Calculated properties

| Compound | Symmetry | Case | Theory | Remark | Formation energy [eV/atom] |
|---|---|---|---|---|---|
| InGaAl6As8 | #1 | - | MACE-MPA-0+D3(BJ) (machine-learned potential) | - | -0.37 |
| In2GaAsSb2 | P3m1 | - | DFT (PBE) | - | -0.17 |
| ordered W0.5Mo0.5O3 | #103 | - | r2SCAN meta-GGA | doubtful: it includes the strain energy of another functional's geometry | -2.18 |
| TaVMoO8 | - | sheet | r2SCAN+D3(BJ) | - | -2.31 |
| Co2Cu2Al | Imm2 | - | PET-OMat-S (machine-learned potential) | - | -0.09 |
| ordered Zr0.5Ti0.5N | #166 | - | DFT (PBEsol) | - | -1.91 |
| NbSSe | #186 | - | DFT-LDA | doubtful: it includes the strain energy of another functional's geometry | -1.06 |
| TaNSe | #14 | - | DFT (PBEsol) | - | -0.94 |
| Sr4Hf2ZrSnO12 | #10 | - | DFT (PBE) | doubtful: it includes the strain energy of another functional's geometry | -3.04 |
| Na4TaSb3O12 | P-1 | - | SevenNet-0 (machine-learned potential) | - | -1.87 |
| TeSe11 | C2 | - | rVV10 | - | 0.00 |
| LaBiScAlO6 | R3 | - | r2SCAN meta-GGA | doubtful: it includes the strain energy of another functional's geometry | -3.09 |